compound; space group; system; measured; method; remark; result
Mn4GaC2As(11-20) slab; P-6m2, No. 187; 4.4 Å slab; -; r²SCAN; doubtful: it includes the strain energy of another functional's geometry; surface energy per unit area 1.57 J/m²
Cs2VF4(0 0 1) slab; I4/mmm, No. 139; 14.6 Å slab; -; vdW-DF2; "not the ground state; doubtful: it includes the strain energy of another functional's geometry"; surface energy per unit area 0.17 J/m²
Ca3GeN3; R-3; neutral Ca vacancy, 28-atom cell; -; r²SCAN; doubtful; theoretical maximum gap around the Fermi energy 0.607 eV
BaCdP2O7; P-1, No. 2; neutral P monovacancy (site 1 of 2), pure-element reservoirs, 44-atom supercell; -; HSE; -; energy of formation 11.18 eV
TaPd8; I4/mmm; (100) surface, 12.4 Å film; -; GGA-PBEsol; -; E_vac − E_F 4.83 eV
Ta6Co7 mu phase(10-11) slab; -; 12.3 Å slab; -; HSE; doubtful: it includes the strain energy of another functional's geometry; surface energy per unit area 3.31 J/m²
Ti4TaMn(0 1 0) slab; C2/m, No. 12; 8.9 Å slab; -; optPBE-vdW; -; electronic density of states near the Fermi level (within about 0.2 eV) 1.276 states/eV per atom
Co2Al3; I4/mmm, No. 139; -; -; PET-OMat-S (machine-learned potential); -; lowest zone-centre optic mode frequency (negative when imaginary) 168.5 1/cm
FeCo2Pt5Ni2(1 1 0) slab; P4/mmm, No. 123; 3.8 Å slab; -; r²SCAN; -; magnetization M 1.20 μ_B/atom
CaV2O5; P21/m; Na substituting for Ca, 1 in 4; -; HSE; -; theoretical gap between the highest occupied and lowest unoccupied levels 0.000 eV
Pt2PdCu3; P4/mmm, No. 123; neutral Pd on the Cu site (next to 4 Cu and 8 Pt), pure-element reservoirs, 54-atom supercell; -; MACE-MPA-0 (machine-learned potential); -; energy of formation 0.32 eV
K2MoO3S; P-1; Se substituting for S, 1 in 4; -; HSE; -; ΔE_sub 0.32 eV
Au4In3Sb3; P3m1, No. 156; neutral Au monovacancy (site 1 of 4), supercell of 30 atoms; -; HSE; -; electronic density of states near the Fermi level (within about 0.4 eV) 0.318 states/eV per atom
wakefieldite (YVO4); -; Ru at the vanadium position, sublattice concentration 1/6; undoped YVO4 (I41/amd): band gap = 3.5 eV; r²SCAN-L; -; "theoretical maximum gap around the Fermi energy 1.290 eV; theoretical gap between the highest occupied and lowest unoccupied levels 0.192 eV"
TaSnS3Se; P3m1, No. 156; -; -; revTPSS; doubtful; electronic density of states near the Fermi level (within about 0.4 eV) 0.289 states/eV per atom
AuCu5Ga2; I4/mmm, No. 139; neutral Au on the Ga site, pure-element reservoirs, 32-atom supercell; -; PET-MAD-S 1.6 (machine-learned potential); -; energy of formation 0.26 eV
Cu2SnSeTe2; Cmc2_1, No. 36; -; -; PET-OMAD-S (machine-learned potential); -; mean atomic volume 26.3 Å3/atom
VIr8; -; thin (110)-oriented layer, approximately 11 Å thick, {100} in cubic notation, with rhodium replacing the outermost iridium; -; GGA-PBEsol; -; electronic density of states near the Fermi level (within about 0.2 eV) 1.159 states/eV per atom
Sr2PbSnO6(0 1 0) slab; P2_1/c, No. 14; 5.9 Å slab; -; HSE; -; theoretical energy band gap 2.76 eV
ordered Ge0.5Si0.5O2(0 0 1) slab; P-42_1m, No. 113; 5.6 Å slab; -; PBE0@PBE; -; theoretical energy band gap 5.70 eV
YAu3Ga2; P-1; neutral Ga interstitial, 24-atom cell; -; r²SCAN; -; electronic density of states near the Fermi level (within about 0.4 eV) 0.318 states/eV per atom
wolframite-type NiMoO4; -; Hf at the Mo position, sublattice concentration 1/4; -; HSE; not the ground state; "net spin magnetic moment per cell 6 μB; largest local spin magnetic moment μ_spin 1.649 μB"
Fe3Ga2; -; (10-11) film, about 8 Å thick; -; HSE; -; theoretical energy band gap 0.00 eV
Nb3Ga2C; P4_132, No. 213; -; -; GGA-PBEsol; -; "G_VRH 110.7 GPa; Young's modulus (Voigt–Reuss–Hill average) 281.2 GPa; C11 327.6 GPa; C12 142.7 GPa; C44 124.8 GPa; ν_H 0.271"
BaSnO3(0 1 0) slab; C2/c, No. 15; 10.4 Å slab; BaSnO3 (Pm-3m): electron affinity = 3.91 eV; r²SCAN; -; E_vac − E_CBM 2.27 eV
MoIr4Cu3Al4; C2; -; -; r²SCAN; -; "lattice parameter a 8.154 Å; b-axis length 4.644 Å; c 8.709 Å"
Ir3Rh5; P4/mmm; -; -; r²SCAN; -; mean atomic volume 13.9 Å3/atom
Zr2AuAg; P4mm, No. 99; neutral Zr on the Au site, supercell of 32 atoms; -; GGA-PBEsol; -; electronic density of states near the Fermi level (within about 0.4 eV) 0.680 states/eV per atom
Ba2HgO2Br2(0 1 0) slab; C2/m, No. 12; 6.4 Å slab; -; HSE; -; IP 5.67 eV
RhCo2Al4; R-3m, No. 166; neutral interstitial Al, pure-element reservoirs, 28-atom supercell; -; HSE; doubtful: it includes the strain energy of another functional's geometry; energy of formation -1.87 eV
Zr4As3; I-43d; neutral Zr vacancy, 28-atom cell, Zr-rich; -; PET-MAD-S 1.6 (machine-learned potential); -; energy of formation 1.66 eV
NiSn; -; thin (11-20)-oriented layer, roughly 14 Å in thickness, outermost Sn sites occupied by Sb; -; r²SCAN-L; doubtful; electronic density of states near the Fermi level (within about 0.2 eV) 0.621 states/eV per atom